Simulation summary

Crystal & Symmetry & Theory & Remark & Energy by which FM order is favored over the best competing order [meV per magnetic atom] \\
\hline
LiGdCu$_8$Mg$_2$Si$_4$Te$_4$Se$_{12}$ & Pm, #6 & r2SCAN & the magnetic order is undecided & -1 \\
La$_3$ThW$_6$O$_{24}$ & P1, #1 & HSE06 & the magnetic order is undecided & 7 \\
Sc3Zr3Ni2 & Cm & r2SCAN & the magnetic order is undecided & 1 \\
MnRuGa2 & I4/mmm & r2SCAN & - & -74 \\
KLiFe$_2$Si$_4$O$_{12}$ & C2/m, #12 & r²SCAN+U & - & -1 \\
CdVO$_3$ & P2$_1$/c, #14 & r²SCAN+U & - & 13 \\
MnGaO$_3$ & P$\bar{1}$, #2 & HSE06 & - & -21 \\
Li5Mo7N12 & C2/m & r2SCAN & the magnetic order is undecided & 2 \\
Sr$_2$Bi$_3$FeO$_{12}$ & P$\bar{3}$1m, #162 & r2SCAN & - & -2 \\
K$_7$Na$_8$MoC$_{16}$ & Pm, #6 & r2SCAN & the magnetic order is undecided & -3 \\
Sr$_2$FeScO$_5$ & Pmc2$_1$, #26 & r²SCAN+U & - & -119 \\
Ca2CuNbO6 & P21/c & r2SCAN & - & -55 \\
GdHfTaO$_6$ & P2$_1$/c, #14 & r2SCAN & - & -1.2 \\
MnCoPtAl & P4/nmm & r2SCAN & - & 62 \\
PbBi$_{25}$MnThSe$_{18}$S$_3$ & P1, #1 & r²SCAN+rVV10 & the magnetic order is undecided & 0.0 \\
Fe$_2$Co$_4$NiAl$_3$ & R$\bar{3}$m, #166 & r2SCAN & - & 26 \\
copper(II) hydrogen sulfate (Cu(HSO$_4$)$_2$) & P2$_1$/c, #14 & r²SCAN+U+rVV10 & the magnetic order is undecided & 0.0 \\
Cu5AuGe5BO18 & P1 & r²SCAN+U & - & -20 \\
Sr$_2$MnGeO$_6$ & Fm$\bar{3}$m, #225 & r²SCAN+rVV10 & - & -19 \\